formula & symmetry & theory & result & experiment \\
\hline
monoclinic BaMo2O5F4 & P21 & r2SCAN+rVV10 & crystal density 4.86 g/cm3; energy above the convex hull of competing phases 37 meV per atom; cohesive energy (E_coh) 5.42 eV per atom & - \\
AcPdH3 & Pm-3m & DFT (r2SCAN) & crystal density 9.09 g/cm3; cohesive energy (E_coh) 3.44 eV per atom; density of states at the Fermi level 0.183 per eV per atom & - \\
triclinic ScPaHf23Si7O64 & P1 & DFT (r2SCAN) & crystal density 9.05 g/cm3; energy above the convex hull of competing phases 75 meV per atom; cohesive energy (E_coh) 7.47 eV per atom & - \\
Cu2Cd2Zn2GeS7 & Imm2 & DFT (r2SCAN) & crystal density 4.50 g/cm3; energy above the convex hull of competing phases 47 meV per atom; cohesive energy (E_coh) 3.32 eV per atom & - \\
orthorhombic GeSeS & Pmmn & DFT (r2SCAN) & crystal density 4.06 g/cm3; energy above the convex hull of competing phases 55 meV per atom; cohesive energy (E_coh) 3.41 eV per atom & GeSeS (α): density = 4 g/cm³ \\
triclinic Bi4Nb10TcTeO36 & P1 & DFT (r2SCAN) & crystal density 6.34 g/cm3; energy above the convex hull of competing phases 16 meV per atom & - \\
RbBa2Ca2H9 & R-3m & r2SCAN+rVV10 & crystal density 3.25 g/cm3; energy above the convex hull of competing phases 67 meV per atom; cohesive energy (E_coh) 2.75 eV per atom & - \\
orthorhombic ZnS & Pnnm & r2SCAN+rVV10 & crystal density 4.01 g/cm3; cohesive energy (E_coh) 3.29 eV per atom & ZnS (phase not stated): density = 4.04 g/cm³; ZnS (sphalerite, F-43m): cohesive energy = 3.17 eV per atom \\
PbZrO3 & Pnma & DFT (r2SCAN) & crystal density 8.15 g/cm3; energy above the convex hull of competing phases 46 meV per atom; cohesive energy (E_coh) 6.10 eV per atom & PbZrO3 (Pbam): density = 8.3 g/cm³ \\
pyrite-type PdAs2 & - & DFT (r2SCAN) & crystal density 7.76 g/cm3; cohesive energy (E_coh) 3.62 eV per atom; density of states at the Fermi level 0.148 per eV per atom & density = 7.93 g/cm³ (pyrite, single crystal, calculated from the measured unit cell) \\
orthorhombic Bi2Mg9O9 & Cmme & DFT (r2SCAN) & crystal density 5.03 g/cm3; energy above the convex hull of competing phases 101 meV per atom; cohesive energy (E_coh) 4.85 eV per atom; density of states at the Fermi level 0.03 per eV per atom & - \\
monoclinic RbHf2S4 & P21/m & DFT (r2SCAN) & crystal density 5.11 g/cm3; energy above the convex hull of competing phases -32 meV per atom; cohesive energy (E_coh) 5.45 eV per atom; density of states at the Fermi level 0.32 per eV per atom & - \\